Calculations on C1 Si2(0 0 1) (Fd-3m, no. 227) (10.1 Å thick layer) with PBEsol yield a density of states within about 0.2 eV of the Fermi level of 0.361 states/eV per atom.